rhombohedral Co₂Sn₃Te₃ in R3̄, no. 148, wavelength: 850, thickness: 500, diameter: 5, bias: 0, gap: HSE06, bands: semilocal by a photodiode's simulation (drift-diffusion, with HSE06's gap and AMSET on r2SCAN's bands) => QE (λ = 850 nm) 81 %, photodiode saturation current density 3579.9 A/cm²